Simulation summary

Calculations on a Ga vacancy near the interface of pseudomorphic In0.5Ga0.5As on InP(001) (8.1 Å into the In0.5Ga0.5As from interface 1, at a site bonded to 4 As) with DFT-HSE06 (remark: one site in one model; one charge is only metastable; the defect moves or rebonds away from this site; not converged with the cell's size; this method missed its lab check; includes rebonding) yield a defect level above the In0.5Ga0.5As VBM for a change of charge from +2 to +1 with atoms frozen in the initial-state geometry of 0.08 eV, a relaxation energy after the vertical transition from charge +2 to +1 of 0.63 eV and a configuration coordinate displacement ΔQ for the +2/+1 transition of 34.8 amu^½ Å.